crystal, space group, case, functional, E(ε) − E(0) [meV atom⁻¹], mean in-plane stress (negative in compression) [GPa]
tetragonal GeO2, -, biaxially strained by -1% in the (100) plane, MACE-MPA-0 (machine-learned potential), 2.250, -3.685
Zn8S5Se3, "P3m1, #156", biaxially strained by -2% in the (0001) plane, PET-MAD-S 1.6 (machine-learned potential), 7.615, -3.019